TM predicts that a (110)-oriented surface of B2 BeCu (15.1-Å-thick slab) (remark: doubtful: the cell isn't fully relaxed) has a surface energy σ of 2.3 J/m^2.
HSE gives a (101)-oriented surface of GeRu5Ti4 (space group P4/mmm) (9.0-Å-thick slab) (remark: doubtful: it includes the strain energy of another functional's geometry) a surface energy σ of 3.1 J/m^2.
r2SCAN+SOC predicts that the (010) surface of TiV6Mo5 (space group Cmmm) (19.4 Å film) has a surface energy σ of 2.8 J/m^2.
r²SCAN predicts that a (010)-oriented surface of CrNi3Pt (space group C2/m) (5.4-Å-thick slab) has a surface energy σ of 2.6 J/m^2.
TM gives a (001)-oriented surface of GePtYb (space group Pnma) (3.7-Å-thick slab) (remark: doubtful: it includes the strain energy of another functional's geometry) a surface energy σ of 1.4 J/m^2.
AM05 gives a (010)-oriented surface of ordered Cd0.8Hg0.2S0.8Se0.2 (space group Cm) (6.2-Å-thick slab) (remark: doubtful: it includes the strain energy of another functional's geometry) a surface energy σ of 0.4 J/m^2.
PET-OMat-S (machine-learned potential) predicts that a (110)-oriented surface of Ba2CaSr6 (space group C2/m) (10.8-Å-thick slab) has a surface energy σ of 0.3 J/m^2.
DFT-LDA predicts that the (100) surface of Cr3Rh4 (space group I4/mmm) (5.3 Å film) (remark: doubtful: it includes the strain energy of another functional's geometry) has a surface energy σ of 3.0 J/m^2.
EAM (force field) gives a (101)-oriented surface of Co2Ni2Pd (space group I4/mmm) (10.0-Å-thick slab) a surface energy σ of 2.0 J/m^2.
r2SCAN+rVV10 predicts that the (10-10) surface of Ca2Au6Sb (space group P-3m1) (5.5 Å film) (remark: doubtful: it includes the strain energy of another functional's geometry) has a surface energy σ of 1.0 J/m^2.
PET-OMAD-S (machine-learned potential) gives a (111)-oriented surface of CHf2Rh6 (space group Fm-3m) (9.2-Å-thick slab) a surface energy σ of 2.2 J/m^2.
HSE gives a (010)-oriented surface of AlAsCa2Ge (space group P21/m) (8.5-Å-thick slab) a surface energy σ of 0.9 J/m^2.
GGA-PBEsol gives a (11-20)-oriented surface of ordered AlP0.5Sb0.5 (space group R3m) (4.1-Å-thick slab) a surface energy σ of 0.6 J/m^2.
r²SCAN predicts that a (111)-oriented surface of L12 Rh3Ti (8.8-Å-thick slab) has a surface energy σ of 2.3 J/m^2.
PET-MAD-S 1.6 (machine-learned potential) predicts that a (001)-oriented surface of Au3LaSr (space group Cmcm) (4.6-Å-thick slab) has a surface energy σ of 0.9 J/m^2.
PBEsol+SOC gives a (10-11)-oriented surface of Fe3Ga2 (space group R-3m) (6.7-Å-thick slab) a surface energy σ of 2.0 J/m^2.
HSE gives a (110)-oriented surface of CrHf2Rh (space group P4/mmm) (9.0-Å-thick slab) (remark: doubtful: it includes the strain energy of another functional's geometry) a surface energy σ of 1.7 J/m^2.
r²SCAN predicts that the (110) surface of Ca2PdAu (space group Fm-3m) (5.0 Å film) has a surface energy σ of 0.7 J/m^2.
HSE gives the (110) surface of Nb2VAu (space group P4/mmm) (11.4 Å film) (remark: doubtful: it includes the strain energy of another functional's geometry) a surface energy σ of 2.0 J/m^2.
MACE-MPA-0 (machine-learned potential) predicts that a (10-10)-oriented surface of NiScSn (space group P-62m) (12.3-Å-thick slab) has a surface energy σ of 1.4 J/m^2.
DFT-LDA predicts that the (110) surface of MgAgSn (space group I4/mmm) (6.8 Å film) (remark: doubtful: it includes the strain energy of another functional's geometry) has a surface energy σ of 1.0 J/m^2.
PBEsol+SOC predicts that the (110) surface of Co4Ga3Al (space group P4/mmm) (4.0 Å film) has a surface energy σ of 2.0 J/m^2.
MEAM (force field) gives a (100)-oriented surface of CoMn2Ni (space group I-4m2) (7.0-Å-thick slab) a surface energy σ of 1.8 J/m^2.
GGA-PBEsol predicts that the (11-20) surface of Ga2AlBAs4 (space group R3m) (5.8 Å film) has a surface energy σ of 0.6 J/m^2.
HSEsol predicts that a (001)-oriented surface of α-tantalum (8.2-Å-thick slab) (remark: doubtful: it includes the strain energy of another functional's geometry) has a surface energy σ of 2.8 J/m^2. As measured, Ta (Im-3m) has a mean surface energy of 2.5 J/m² (solid-vapor, at the melting point).
r²SCAN gives a (010)-oriented surface of HfN5Sc4 (space group Immm) (6.7-Å-thick slab) a surface energy σ of 1.5 J/m^2.
r²SCAN gives the (100) surface of RhAu4 (space group I4/m) (9.5 Å film) a surface energy σ of 1.5 J/m^2.
GGA-PBEsol gives a (100)-oriented surface of S2SnSr (space group Pmn21) (4.1-Å-thick slab) a surface energy σ of 0.5 J/m^2.
vdW-DF-C09 gives a (110)-oriented surface of Co5Fe (space group P4/mmm) (5.2-Å-thick slab) (remark: doubtful: it includes the strain energy of another functional's geometry) a surface energy σ of 3.5 J/m^2.
GGA-PBEsol predicts that a (0001)-oriented surface of Cu3Ga3Pd (space group P63/m) (4.2-Å-thick slab) has a surface energy σ of 1.1 J/m^2.
MACE-MPA-0 (machine-learned potential) predicts that the (110) surface of SnPtO4 (space group I41md) (9.3 Å film) has a surface energy σ of 1.2 J/m^2.
GGA-PBEsol predicts that a (11-20)-oriented surface of AcNaPo2 (space group R-3m) (4.8-Å-thick slab) has a surface energy σ of 0.4 J/m^2.